First-principles data

wurtzite GaN in P63mc, Mn on Ga's site next to interstitial F, charge 0, spin 3/2, about Cs symmetry, nucleus: Ga with 4 N at 1.94 to 1.98 Å, 3.22 Å from the atom with the most spin by HSE06 (remark: the isotropic part lacks core polarization) → smallest-magnitude principal value of the ⁶⁹Ga hyperfine tensor 21.8 MHz, gallium-69 hyperfine parameter along the principal axis of second-strongest coupling 22.1 MHz, principal value of A(⁶⁹Ga) with the greatest magnitude 27.5 MHz